| crystal | method | remark | 0 K thermochemical limit for the reaction [eV] |
|---|---|---|---|
| the gas-phase dissociative ionization e⁻ + RuO → Ru + O⁺ + 2 e⁻ | CCSD(T)//ωB97X-D3(BJ) | not checked against measurements; some of this molecule's thresholds have a large triples correction; an atom's spin-orbit lowering may be too small | 18.34 |